1. BaPd₂PAs (No. 99): WC N(E) within ~0.2 eV of EF 0.392 states/eV per atom
2. NbSSe (No. 187): DFT (LDA) N(E) within ~0.2 eV of EF 0.853 states/eV per atom
3. PtPdGeSi (Pm), at 7.5 GPa: DFT-PBEsol N(E) within ~0.2 eV of EF 0.263 states/eV per atom
4. Al4SbN3 (Cm): WC N(E) within ~0.2 eV of EF 0.248 states/eV per atom
5. ordered TiSi₀.₅Ge₀.₅ (No. 51), +2% biaxial strain parallel to (010): SCAN N(E) within ~0.2 eV of EF 0.440 states/eV per atom, mean in-plane normal stress in the tension-positive convention 3.010 GPa
6. Mn₂Te₃ (No. 167), -0.8% biaxial strain parallel to (0001): DFT-r2SCAN N(E) within ~0.2 eV of EF 0.578 states/eV per atom, maximum local spin moment 3.472 μB
7. AgGa₄ (No. 187), at the lattice parameters of AgAl₄: DFT-r2SCAN N(E) within ~0.2 eV of EF 0.313 states/eV per atom
8. Nb2VW3 (Cmmm): rev-vdW-DF2 N(E) within ~0.2 eV of EF 0.675 states/eV per atom
9. ordered Sn₀.₆₂₅Ge₀.₁₂₅Si₀.₂₅ (No. 8): revPBE+D3(BJ) N(E) within ~0.2 eV of EF 0.026 states/eV per atom
10. CaCu5-type lanthanum pentanickel: MS2 N(E) within ~0.2 eV of EF 0.662 states/eV per atom, spin polarization P close to the Fermi level -51.83 %, maximum local spin moment 0.473 μB
11. fluorite-type nickel disilicide, +1.5% biaxial strain in (001), no Poisson relaxation: DFT-PBE N(E) within ~0.2 eV of EF 0.308 states/eV per atom, average Fermi velocity 6.944 10⁵ m/s, strain energy 5.245 meV per atom, mean in-plane normal stress in the tension-positive convention 4.099 GPa
12. Hf₂Ti₂CN (No. 6): MS2 N(E) within ~0.2 eV of EF 0.528 states/eV per atom
13. CoNiCu (No. 107): DFT-PBE N(E) within ~0.2 eV of EF 0.903 states/eV per atom, average Fermi velocity 3.148 10⁵ m/s, spin polarization P close to the Fermi level -64.41 %, maximum local spin moment 1.719 μB
14. RuCu (No. 12), at the lattice parameters of NiCu: DFT-PBEsol N(E) within ~0.2 eV of EF 0.688 states/eV per atom, average Fermi velocity 3.756 10⁵ m/s
15. W₂Co₃Ag (No. 166), at the lattice parameters of Ti₂Co₃Ag: optB88-vdW N(E) within ~0.2 eV of EF 1.536 states/eV per atom, spin polarization P close to the Fermi level -31.04 %, maximum local spin moment 1.423 μB
16. Sr₂TiRuO₆ (No. 123): DFT-PBEsol N(E) within ~0.2 eV of EF 0.343 states/eV per atom